Computed values

ωB97M-V//r²SCAN+rVV10 predicts that pyridine adsorbed on amorphous SiO2 with 2.1 OSiMe3 and 2.1 OH per nm² (adsorbed without dissociation, 0.69/nm²) (remark: not checked against measurements; distant slab atoms move, so it may depend on the cell's size; one small patch, and a learned potential made the glass; the surface is metastable, as it has a lower form) has an E_ads (negative for stable adsorption) of -0.84 eV. DFT (r2SCAN) gives a Zn atom (with a share of the trapped electrons; neighbours O at 1.99, 2.04, 2.04 and 2.19 Å; nearest metal In at 2.67 Å; 2.19 Å from the defect) at an O vacancy holding one H (charge -1; as H on metal; the missing O was bonded to 2 In, 1 Ga and 1 Zn; nearest metals In at 2.1 Å, Ga at 2.1 Å, Zn at 2.2 Å, In at 2.3 Å and Zn at 3.3 Å) in amorphous form of InGaZnO₄ (remark: not checked against measurements; a learned potential made the glass; it may ionize in a larger cell; metals trap two of the electrons, and in HSE06 such forms are almost never as stable as charge +1; without the cell's charged background, about 0.2 eV higher per unit of positive charge; with the core hole its sign may differ) a Zn 1s XPS binding energy shift (initial-state approximation) referenced to the mean of all Zn sites in the defect-free film of 0.22 eV and a defect-induced initial-state shift in the Zn 1s binding energy of the same atom of 0.71 eV.